| crystal | space group | system | method | remark | formation energy [eV] |
|---|---|---|---|---|---|
| trigonal SrSiV2O8 | #147 | neutral oxygen vacancy (Vac_O) (3-fold site), 36 atoms per supercell, pure elements as reference | HSE06 | doubtful: it includes the strain energy of another functional's geometry | 3.5 |